PBEsol run on Ir2EuSi2 (I4/mmm, No. 139) finished: formation energy from the elements = -1.03 eV/atom
r2SCAN0 run on fluorite CaF2 finished: optical dielectric constant = 2.07; vs experimental value: electronic permittivity 2.05